First-principles data

1. Ga3BP4 in Amm2, neutral B self-interstitial (B_i), 32-atom cell, from the pure elements: PBEsol energy of formation 1.58 eV
2. Sr2CoCuP2 in P-6m2: MACE-MPA-0 (machine-learned potential) softest optical mode frequency at q = 0 (negative if unstable) 82.58 cm⁻¹
3. Co3Ni2Si5 in P4/mmm: PBEsol cell volume per atom 10.6 Å3/atom
4. ZrCoGe in Pnma, (001)-oriented surface, 3.6 Å film: r2SCAN calculated energy band gap 0.00 eV